First-principles data

Formula	Theory	Remark	Adatom adsorption energy, E_ads = E(slab+atom) − E(slab) − E(atom) [eV]
single Cu adatom on Cu(100) with a 3:1 Cu:Sn mixed surface layer	RPBE	the same calculation in r2SCAN+rVV10 missed its lab check on metal adatoms; the adatom is partly embedded, or the surface buckles under it; the added element's arrangement is assumed	-2.234
a single W adatom on one layer of pseudomorphic Pd on Ru(0001)	r²SCAN+rVV10	this method missed its lab check on metal adatoms; functionals disagree on its spin; the added element's arrangement is assumed	-3.865
single Mo adatom on W(110) with Zr in a quarter of its top layer	r²SCAN+rVV10	this method missed its lab check on metal adatoms; the added element's arrangement is assumed	-5.235
lone Cu adatom on two epitaxial Ag monolayers strained to the in-plane lattice of the underlying Mo(110)	RPBE	the same calculation in r2SCAN+rVV10 missed its lab check on metal adatoms; the added element's arrangement is assumed	-2.229